1. gas-phase reaction ZnEt2(NMe3) → ZnEt2 + NMe3: a collision-limit estimate on ωB97M-V//PBE0-D3(BJ) (remark: not checked against measurements; at the collision or kT/h limit) upper-bound log10 k(p→∞) at 200 °C, with k in s⁻¹ 13.0
2. MoOCl4 on TiN(111) terminated by a complete O layer in the following N positions, with H on one third of the O, molecular adsorbate, areal density 1.08 nm⁻²: r²SCAN+rVV10 (remark: an idealized termination; a bond of the surface opens) deformation energy of the surface 4.70 eV, adsorbate distortion energy 1.78 eV, interaction energy between the distorted adsorbate and distorted surface -8.65 eV, adsorption energy contribution from nonlocal vdW correlation -0.33 eV, adsorption-induced change in zero-point energy 0.01 eV, ω_max of the adsorbate (harmonic) 735 cm^-1
3. silicon, C_i–N_Si complex, energetically preferred configuration in each charge state: HSE06 (+/0) CTL above the VBM 0.42 eV, d(ET − EV)/dp, +1/0 level -13 meV/GPa, ∂(E_CBM − ε(+1/0))/∂P -5 meV/GPa
4. CH2NCH2 adsorbed on the Mo/N-terminated (001) surface of β-Mo2N: rev-vdW-DF2 (remark: the program warned about an electronic state) net Bader charge of the adsorbate -0.93 e, adsorbate-induced work function change, one adsorbate per 1.08 nm² -0.21 eV, ω_max of the adsorbate (harmonic) 3085 cm^-1
5. rutile (titanium dioxide), point defect Cr_i: r²SCAN with HSE06 band edges (remark: a lower state may be missing; a further charge may be stable) highest stable defect charge state 6 e, lowest stable net charge 1 e
6. Mo(c-CCHCHCHCHCH)(C6H6)* → Mo(C6H6)* + c-CCHCHCHCHCH* on Mo(321): r²SCAN+rVV10//rev-vdW-DF2 (remark: the same calculation in rev-vdW-DF2 missed its lab check; the barrier may be too low, as DFT didn't follow the whole path; the barrier may be far too high, as the path may not begin at the reactant's lowest pose) activation energy from the adsorbed reactant 0.74 eV
7. gallium nitride, H_i–F_N complex, charge +1, C1 symmetry, local vibrational mode: the highest of 4: r²SCAN fraction of the mode's kinetic energy localized on the defect's H atom 0.99, angle between the c axis and the displacement of the defect H atom 86 deg
8. Ca2Cu2Ga (space group Immm), r2SCAN structure, axes a < b < c: r²SCAN G/A (ballistic) across (111) 0.539 ×10¹⁵ S/m²